Computed values

When the reaction Si-O + H2 → Si-H + H-O of one molecule with one Si-O bond in Si4O5N2 (amorphous) (at one 1.69 Å bond picked for a low transition state, with the attacked Si bonded to 3 N and 1 O, and the leaving O to 2 Si at an angle of 94° to the bond, in the product) is calculated with r2SCAN+rVV10 (remark: a learned potential made the glass), the Bader charge of the attacked Si is 2.98 e, the Bader charge of the leaving O is -1.46 e, the Bader charge of the molecule's attacking H is -0.68 e and the Bader charge of the transferred H is 0.65 e.
We ran DD-r2SCAN on Ni_Hf in zircon-type HfSiO4 (total magnetic moment 3 μB for q = -1 and 2 μB for q = -2) (remark: a real capture probably passes through an excited state; such barriers missed their lab check, and real ones can be far lower) and found that its Marcus capture barrier (hole capture at charge -2) is 0.37 eV.
When a step kink (step edge ∥ [1-11]) on the (110) surface of RuAl in Pm-3m, #221 (unreconstructed vicinal (6 5 -2) surface, kink spacing 8.6 Å, terrace width 8.0 Å, kink short by 0.5 Al atoms relative to bulk and terraces, Ru atom with 13 neighbours within 3.09 Å) is calculated with DFT (PBEsol), the outward displacement from the bulk site (normal to the vicinal surface) is 0.35 Å, the mean change in its bond lengths from the bulk is 1.9 % and the centre of its occupied d states (relative to the Fermi level) is -2.50 eV.
When a Zn atom (bonded to 4 O; 3.89 Å from the defect) at an O vacancy (charge 0; the missing O was bonded to 3 Ga; nearest metals Ga at 1.5 Å, Ga at 1.5 Å, Ga at 2.4 Å, Ga at 2.9 Å and Ga at 3.3 Å) in amorphous Ga-Zn oxide (Ga:Zn = 5:1) is calculated with r2SCAN meta-GGA (remark: such values missed their lab check; a learned potential made the glass), the quadrupole coupling C_Q of ⁶⁷Zn is 17.0 MHz and the field-gradient asymmetry η is 0.20.
When SiHCl3* → SiCl3* + H* on Si-terminated C54-TiSi2(111) with preadsorbed CH3 at 8.8 nm⁻² (supercell area of 1.36 nm²) is calculated with harmonic transition-state theory on rev-vdW-DF2 (remark: this method missed its lab check on clean surfaces' barriers; the surface itself rearranges; the barrier may be too high, as the path starts above the reactants' lowest state; the layer rearranges into a higher form than its reference, and a lower one may exist; may include a further rebuilding of the surface; a lower path, on which other bonds change too, may exist; the barrier may be too low, as DFT didn't follow the whole path; may be too fast, as any rise to the separated fragments isn't counted), the log10 of the forward rate constant in s⁻¹ (200 °C) is -3.1, the log10 of the forward rate constant in s⁻¹ (300 °C) is -0.3 and the log10 of the forward rate constant in s⁻¹ (400 °C) is 1.6.
When an O atom (bonded to 1 N at 1.31 Å and 2 In at 2.26 to 2.34 Å; bonded to the added N; 1.7 Å into the amorphous In2O3 from the interface) at an O vacancy with 2 N in place of 2 O beside it (charge +5; spin moment 1 μB; 0.7 Å into the amorphous In2O3 from the interface) in a stack of amorphous In2O3 capped with amorphous HfO2 is calculated with r2SCAN ΔSCF on HSE06 geometries (remark: atoms' shifts narrowly missed their lab check; one small model of the interface; the mean of any spin-split line; includes a wider rearrangement of the stack; an unsure alignment; atoms move off their sites; the defect has rebonded away from its first site), the core-level O 1s binding-energy shift (relative to the mean line inside the amorphous In2O3 without the defect) is 2.32 eV.
We ran rev-vdW-DF2 on r2SCAN+rVV10 geometries on one HF molecule in GeO2 (amorphous) (min.-energy site, 1 cell, d(center–nearest atom) = 2.4 Å in pristine glass, min. contact d(H···O) = 1.45 Å) (remark: not checked against measurements; a learned potential made the glass) and found that its solution energy (from the free gas, negative if bound) is -0.59 eV.
We ran PBE0-D3(BJ)/SMD//B3LYP-D4 on the aqueous cleavage of the Si-O bond of Si(OSiH3)(OH)2-OSiH3 (a cluster model of SiO2) by H3PO4 (1 further explicit water, etchant at 1 mol/L, an alternative to the lowest path found, associative path) (remark: this method missed its lab check; a structure keeps a stray imaginary mode) and found that its Gibbs energy barrier at 25 °C (largest rise from the reactants or any minimum reached first) is 81.0 kJ/mol.
When an O atom (neighbours Ga at 1.83 Å (which has 4 O), In at 2.05 Å (5 O), In at 2.14 Å (5 O); 2.46 Å from the defect) at an O vacancy holding one H (charge +1; as H on metal; the missing O was bonded to 2 In and 1 Ga; nearest metals Ga at 1.7 Å, In at 2.4 Å, In at 2.6 Å, In at 3.3 Å and In at 3.6 Å) in amorphous multicomponent oxide with In, Ga and Zn cations in a mole ratio of 4:1:1 is calculated with r2SCAN ΔSCF (remark: not checked against measurements; a learned potential made the glass; without the cell's charged background, about 0.2 eV higher per unit of positive charge), the core-level O 1s binding-energy shift (relative to its element's mean in the defect-free film) is 0.60 eV.
When ZrO2:Y,H (P21/c monoclinic) with 6.25% cation-site Y and 3.12% anion-site H (stress-free, Zr30Y2O62H2 SQS supercell, one configuration) is calculated with r2SCAN meta-GGA (remark: not checked against measurements), the shortest edge of the pseudocubic cell is 5.175 Å, the middle edge of the pseudocubic cell is 5.221 Å and the longest edge of the pseudocubic cell is 5.352 Å.
When Pd_Ga in CuAu-I ordered In0.5Ga0.5As in P-4m2, #115 (ordered phase of the alloy, minimum-energy defect configuration at each q) is calculated with HSE06 hybrid DFT (remark: the spin is unsure; not checked against measurements), the relaxation volume (charge -1, Fermi level at the valence band top) is -3.1 Å³, the relaxation volume (charge -1, Fermi level at the conduction band bottom) is -19.7 Å³, the slope of the formation energy with tensile biaxial strain in the (001) plane (charge -1, Fermi level at the valence band top) is -82 meV/% and the slope of the formation energy with tensile strain under uniaxial stress along [100] of the tetragonal cell (charge -1, Fermi level at the valence band top) is -40 meV/%.
We ran r2SCAN meta-GGA on Sn_W substitutional defect in amorphous W39Si23N38 (avg. over sites) (remark: not checked against measurements; a learned potential made the glass; some hops end in hardly any well; only 1 site gave a value; sites were chosen for an easy hop of the host's atom) and found that its activation energy of the vacancy hop relative to W's own (barrier difference less binding) is -0.15 eV.
We ran DFT (PBEsol) on off-center H on Al's site in Al3Zr in I4/mmm (the 4d Al site, D023 structure) (remark: not checked against measurements) and found that its formation energy relative to that of H's most stable site (extreme Al-rich limit, where a native defect costs no energy) is 2.16 eV, its formation energy relative to that of H's most stable site (extreme Zr-rich limit, where a native defect costs no energy) is 1.29 eV and its formation energy relative to that of H's most stable site (chemical potentials midway between their two extremes) is 1.72 eV.
When As_Al in AlN (q = -1, S = 1/2, no electron-phonon scattering, defect density 1e20 cm⁻³, orientational average) is calculated with r2SCAN + T-matrix and Boltzmann transport (remark: this method missed its lab check on dopants that give free carriers; the defect's scattering is probably a little low; leaves out scattering by the defect's spin or reorientation), the lattice thermal conductivity at 300 K (free paths limited by boundaries to 20 nm) is 25.5 W/(m K), the lattice thermal conductivity at 300 K (free paths limited by boundaries to 100 nm) is 46.2 W/(m K) and the lattice thermal conductivity at 300 K (free paths limited by boundaries to 1000 nm) is 65.6 W/(m K).
When a Zn atom (bonded to 4 O; 1.67 Å from the defect) at an O vacancy (charge 0; the missing O was bonded to 1 In and 3 Zn; nearest metals Zn at 1.7 Å, Zn at 1.9 Å, Zn at 2.0 Å, In at 2.6 Å and Zn at 3.1 Å) in a-InZnO (In:Zn = 1:5) is calculated with LAK on r2SCAN geometries (remark: such values missed their lab check; a learned potential made the glass; it may ionize in a larger cell), the quadrupole coupling C_Q of ⁶⁷Zn is 20.5 MHz.
When the aqueous scission of the niobium–oxygen bond in NbO(OH)2-ONbO(OH)2 (a molecular model for Nb2O5) by HF in the presence of H3O⁺ (extra explicit H2O: 3, etchant: 1 mol/L, preassociated, pathway: metal binds incoming ligand first) is calculated with LC-ωPBE-D3(BJ)/SMD//B3LYP-D4 (remark: this method missed its lab check; the change with temperature is unreliable; the metal has fewer neighbors than in many solids, so may react far more easily than its film; the metal may hold too few waters; ωB97M-V's barriers on metals are below measured ones; forms with a further bridge, which can be much lower, were left out), the log10 of the Eyring rate per bond in s⁻¹ (80 °C, 1 mol/L of preassociated etchant) is 7.6.
We ran PBE0-D3(BJ) on r2SCAN+rVV10 geometries on one HCl molecule in SiO2 (amorphous, ordinary density, from bond switching) (remark: not checked against measurements; the glass is a bond-switching model; in some cells the gas only turns or shifts at the saddle, or the top is approximate, as no saddle converged) and found that its barrier to permeation (highest point of the easiest path through the glass, relative to the free gas, median over 5 cells) is 1.05 eV and its barrier to diffusion (highest point of the easiest path through the glass, relative to the lowest site, median over 5 cells) is 1.40 eV.
When Al on Hf's site next to Y on Zr's site in HfZrO4 in Pc (polar orthorhombic phase, Hf and Zr in alternate (001) planes, charge -2, atom: O with 1 Al at 1.86 Å, 1 Hf at 2.07 Å and 1 Y at 2.32 Å, 1.9 Å from the defect) is calculated with HSE06 ΔSCF on r2SCAN geometries (remark: such values missed their lab check), the core-level O 1s binding-energy shift (relative to the same site in the perfect crystal) is -0.74 eV and the core-level O 1s binding-energy shift (relative to the mean over O's sites in the perfect crystal) is -0.98 eV.
We ran rev-vdW-DF2 on the reaction Pt(CH3)2(CO)2(g) → Pt(s) + 1/3 C2H2(g) + 2 CO(g) + 4/3 CH4(g) (remark: this method missed its lab check, putting depositions too far uphill) and found that its electronic reaction energy is 0.72 eV, its reaction free energy with each gas at 1 bar (200 °C) is -1.02 eV, its reaction free energy with each gas at 1 bar (300 °C) is -1.35 eV and its reaction free energy with each gas at 1 bar (400 °C) is -1.67 eV.
We ran RPBE on rescaled rev-vdW-DF2 geometries on one H atom replacing one Al atom 5.4 Å under the Al-terminated (110) face of Al3Ti (H relaxed to one side of the vacancy, including the energy of vacancy formation) (remark: the same calculation in rev-vdW-DF2 missed its lab check on pure metals) and found that its substitution energy (H taken from gaseous ½ H2, Al returned to solid Al) is 2.22 eV.
When Cu(CF3C(O)CC(CF3)O)(vtms) adsorbed on Al/Cu-terminated η2-CuAl(001) (axes b < c < a) (vtms: vinyltrimethylsilane, SiC5H12) is calculated with RPBE//rev-vdW-DF2 (remark: the same calculation in rev-vdW-DF2 missed its lab check), the formation energy (against Cu(s), CH4(g), SiH4(g), H2O(g), HF(g) and H2(g)) is 14.78 eV.
We ran r2SCAN+rVV10 on the band of the O-H stretch of hydrogen-bonded OH bonded to two La and Mo (one mode per cell) at the reacting site after the step O-H* + MoO2Cl2 → O-MoO2Cl* + HCl on hydroxylated hexagonal La2O3(0001) surface with 10.0 OH/nm² (1.2 nm² surface cell) (remark: such values missed their lab check in r2SCAN+rVV10; one of several forms of this termination; the product may have lower forms) and found that its harmonic wavenumber is 3586 cm-1 and its harmonic wavenumber with D in place of H is 2610 cm-1.
When the gas-phase reaction TaCl5 + CH3SH → Ta(CH3S)Cl4 + HCl is calculated with PBE0-D3(BJ)//ωB97X-D3(BJ) (remark: the same calculation in ωB97M-V missed its lab check on transition metals' reaction enthalpies), the reaction enthalpy at 298 K is 15.9 kJ/mol.
When a C atom (in C2H6N; bonded to 3 H and N; one of 2 alike) of the adsorbed product of the step Ti(NMe2)4 → Ti(NMe2)3* + NMe2* on GaAs(110) (clean surface) (surface concentration Γ = 0.74 nm⁻²) is calculated with r2SCAN ΔSCF on r2SCAN+rVV10 geometries (remark: its lab check passed, but had no case like this; the product may have lower forms), the core-level C 1s binding energy (from the vacuum level of the adsorbate-free surface, calibrated to one measured line) is 290.03 eV.